Calculated properties

DyCuS2 [R-3m]
functional: r2SCAN
remark: 4f levels left out
theoretical bandgap energy: 2.08 eV

Bi2Al4O9 [Pbam], temperature: 300, bands: hse06, carriers: holes, doping: 19
functional: derived from HSE06 and from r2SCAN's bands fitted to HSE06's (with spin-orbit coupling)
theoretical energy gap including spin-orbit interaction: 3.90 eV

Sm2InGe2 [P4/mbm]
functional: r2SCAN
ρ_calc: 7.80 g cm⁻³
decomposition energy ΔEd (compound minus competing phases): -19 meV per atom
DOS at EF: 0.41 per eV per atom

Cs3Cd4As4 [I4/mmm]
functional: r2SCAN
net transport spin polarization along the majority-spin direction: 0.0 %
lowest Drude plasma frequency in any crystal direction: 0.28 eV
free-carrier plasma frequency along the direction where it is highest: 2.21 eV
ρλ: 50.7 10⁻¹⁶ Ω m²
resistivity × electron MFP, best axis: 34.1 10⁻¹⁶ Ω m²
root mean square Fermi velocity: 3.23 10⁵ m/s

LiCaBS3 [P-62c]
functional: r2SCAN+rVV10
magnetization M: 0.00 μB per atom

Na2Ti2As2O [I4/mmm]
functional: r2SCAN+rVV10
formation energy per atom: -1.45 eV atom⁻¹

filled skutterudite ThFe4P12
functional: r2SCAN
magnetization M: 0.00 μB per atom

RbLiIBr [Cmcm]
functional: r2SCAN
ε_elec from r2SCAN: 2.80

InRhSe2Cl2 [P21/m]
functional: r2SCAN+rVV10
remark: or more
effective hole mass mh* along the direction of largest mass: 50 m_e

YCo2B2 [I4/mmm]
functional: PBEsol with the coupling to phonons
Sommerfeld constant γ: 4.33 mJ/(mol K²)

rock-salt NbC
functional: r2SCAN+rVV10
ρ_calc: 7.77 g cm⁻³
decomposition energy ΔEd (compound minus competing phases): -5 meV per atom
cohesive energy per atom: 7.89 eV atom⁻¹
DOS at EF: 0.35 per eV per atom
observed: density 7.82 g/cm³ (face-centred cubic), cohesive energy 8.145 eV per atom (NaCl-type)

Na2TlAlS4 [I-4]
functional: r2SCAN
ε_elec from r2SCAN: 4.47